crystal & symmetry & system & theory & maximum eigenvalue of the atom's 3×3 on-site Hessian block (all other atoms frozen) [eV/Å²] & on-site force constant along the intermediate principal axis (all other atoms fixed) [eV/Å²] & self-force constant along the softest principal axis with the rest of the lattice frozen [eV/Å²] \\
\hline
low quartz (SiO2) & - & B–Mg defect pair (B_Si–Mg_Si), charge 0, C1 symmetry, atom: the defect's B, with 3 O as neighbours & r²SCAN & 54.3 & 48.6 & 14.6 \\
4H-SiC & P63mc & complex of a Si-on-C antisite defect and a vanadium-on-Si substitution, 4H polytype, charge +2, Cs symmetry, atom: the defect's Si, with 3 C and 1 V as neighbours & r²SCAN & 46.9 & 17.5 & 10.6 \\